Computed values

| compound | case | theory | Bader charge of the reacting Ta atom at the transition state [e] | Bader charge of the reacting C atom at the transition state [e] | Bader charge of the reacting H atom at the transition state [e] |
|---|---|---|---|---|---|
| clean Ta(110) | reaction SiMe3(NMe2) → C5H14NSi* + H* (by C-H scission; SiMe3(NMe2) = (dimethylamino)trimethylsilane), 1.23 nm² supercell | r²SCAN+rVV10 | 0.05 | -1.02 | -0.20 |